First-principles data

calcium metavanadate (space group C2/m, #12) by r²SCAN, of the electrons alone, at long wavelengths → Δn 0.249, n 1.935
(100) Zr$_{3}$SnN surface (space group Pm$\bar{3}$m, #221) by r²SCAN → adsorption energy of intact H$_{2}$O (r²SCAN) -0.73 eV
defect chalcopyrite zinc gallium telluride by derived from a search for surface states (r²SCAN) (remark: may differ on a face or cut of like energy) → surface-to-bulk band gap ratio (semilocal DFT) 74 %
Ta3Se4 (space group R-3), (10-11) surface by r²SCAN+rVV10 → surface energy σ 0.6 J m⁻²
CaGaGe (space group P6$_{3}$/mmc, #194) by r²SCAN → elongation of the Wulff shape 1, flatness of the Wulff construction 1.08, average surface energy of the equilibrium crystal shape 0.69 J m⁻², formation energy of a 5 nm nanoparticle -0.492 eV/atom, sphericity of the equilibrium crystal shape 0.90, area fraction of {0001} facets in the Wulff shape 1.5 %
NaLuTi2O6 (space group Pmn21) by HSE → computed smallest direct band-gap energy E$_{g}$,dir 4.16 eV, computed SOC-corrected band gap 4.10 eV
Pb$_{3}$(BO$_{3}$)$_{2}$ (space group C2/m, #12) by r²SCAN+rVV10 (remark: with spin-orbit coupling) → energy above the lowest-energy combination of other phases 37 meV per atom
SrMn$_{23}$F$_{48}$ (space group P1, #1) by r²SCAN+U → rigidity modulus 24 GPa, Young's modulus of elasticity 65 GPa
Cu4P3Se4 (space group P-1) by r²SCAN → bulk modulus 41 GPa
Er2MgTe4 (space group Fd-3m) by r²SCAN+rVV10 → atomic volume 34 Å^3/atom
Hf3ZrN4 (space group P-6m2) by r²SCAN → mass per unit volume 12.06 g cm⁻³, energy above the lowest-energy combination of other phases 0 meV per atom, energy of cohesion 7.43 eV/atom, electronic density of states at the Fermi level N(E$_{F}$) 0.08 per eV per atom
LiB (space group R-3m), (0001) surface by r²SCAN+rVV10 → electron work function 2.4 eV
NbMo$_{2}$O$_{8}$ (space group P$\bar{3}$m1, #164) by r²SCAN → rigidity modulus 14 GPa, Young's modulus of elasticity 36 GPa
MgB2O4 (space group C2/c) by r²SCAN (on a learned potential's structures, which DFT didn't relax again where its forces were small, with any size correction from that potential's own relaxations) → migration energy for vacancy-mediated O diffusion along the most favorable pathway 1.21 eV
CaPt$_{4}$Ga$_{2}$ (space group P4$_{2}$/mnm, #136), neutral Ga vacancy by GGA-PBEsol → total magnetic moment change ΔM upon vacancy formation 0.00 μ_B
(112) scandium monocarbide surface (space group Pnma, #62) by GGA-PBEsol → surface energy σ 1.8 J m⁻²
Hg3ZnTe4 (space group I-42m), (110) surface by HSE06, as a correction to r²SCAN+rVV10 → HSE06 ionization potential 5.27 eV, HSE06 electron affinity 4.67 eV
(100) C1b MnPtSb surface by r²SCAN → electron work function 4.6 eV
BaPd$_{3}$Sn$_{2}$ (space group P6mm, #183) by r²SCAN → atomic volume 23 Å^3/atom
MnRhAl2 (space group I4/mmm) by r²SCAN+rVV10 → atomic volume 14 Å^3/atom
L21 YbAu$_{2}$In by r²SCAN+rVV10 → mass per unit volume 13.82 g cm⁻³, energy above the lowest-energy combination of other phases 3 meV per atom, energy of cohesion 3.85 eV/atom, electronic density of states at the Fermi level N(E$_{F}$) 0.69 per eV per atom
Pd$_{15}$InBi$_{4}$ (space group P4/mmm, #123) by r²SCAN → bulk modulus 144 GPa
gamma-TiAl (space group P4/mmm), (101) surface by r²SCAN → electron work function 4.3 eV
RbSn$_{3}$As$_{3}$ (space group Pnma, #62) by an optimally tuned hybrid with spin-orbit coupling → computed band gap 1.0 eV